compound, symmetry, method, remark, heat of formation [eV/atom], experiment
MgLaGe₂, P4/mmm, SCAN, -, -0.51, -
TiV₂Ga₄, I4/mmm, HSE, -, -0.38, -
Na₂PbBr₄, Cmmm, GGA-PBEsol, -, -1.39, -
TaRh, P4/nmm, PET-OMat-S (machine-learned potential), -, -0.42, -
LiBiTe₂, R3̄m, GGA-PBEsol, -, -0.52, -
TaGe, Cmcm, HSE, doubtful: it includes the strain energy of another functional's geometry, -0.11, -
ZnSiN₂, R3m, BLYP+D3(BJ), -, -0.77, -
In₅As₄Sb, I4̄m2, optB88-vdW, doubtful: it includes the strain energy of another functional's geometry, -0.18, -
In₄NPAs₂, P4̄2m, PET-MAD-S 1.6 (machine-learned potential), -, -0.20, -
HfTiMnRh, P4mm, RPA@r2SCAN, -, -0.59, -
ZrTaGaC, P3̄m1, HSE, -, -0.75, -
La2Rh3Ge, R-3m, r²SCAN, -, -0.88, -
Hg₃MgS₂Se₂, Cmm2, GGA-PBEsol, -, -0.47, -
grossite CaAl₄O₇, -, SCAN+rVV10, doubtful: it includes the strain energy of another functional's geometry, -3.44, "formation enthalpy = -3999 kJ/mol (grossite, 298 K)"
Ga₂S₂Se, Imm2, rSCAN, doubtful: it includes the strain energy of another functional's geometry, -0.78, -
TaRu₄CN₄, P3m1, AM05, doubtful: it includes the strain energy of another functional's geometry, 0.33, -
Ba4AsCl5, Immm, r²SCAN, -, -2.55, -
NbIr₂, I4/mmm, HSE, doubtful: it includes the strain energy of another functional's geometry, -0.25, -
RbPN₂, I4/mcm, r²SCAN, -, 0.03, -
Ta₃N₂, R3̄c, LDA, -, -1.28, -
Ag₂ZnGeSeTe₃, Cm, optB88-vdW, -, -0.20, -
Ba₂As₂O₇, Imma, vdW-DF-cx, doubtful: it includes the strain energy of another functional's geometry, -1.94, -
ZnInF6, R-3, r2SCAN+D3(BJ), -, -2.29, -
SrPt₂ZnGa, I4̄m2, optPBE-vdW, -, -0.79, -